Simulation summary

When hexagonal close-packed elemental magnesium is calculated with RPBE + Boltzmann transport, the ρ_ph along the a axis at 373 K is 5.56 μΩ-cm, the ρ_c(373 K), phonon-limited is 4.66 μΩ-cm and the ρ_ph,avg at 373 K (average over directions) is 5.22 μΩ-cm.